When the Σ3 (111)[1-10] symmetric tilt grain boundary in L12 Al3Sc (cutoff 450 eV, 40-site bicrystal, shortest transverse dimension 5.8 Å, GBs spaced 12 Å, strained in tension along the normal at 0 K with transverse lattice vectors frozen) is calculated with r2SCAN, the mean lateral stress at the highest normal stress, tension positive is 3.5 GPa and the τ on the boundary plane at the highest normal stress is 0.0 GPa.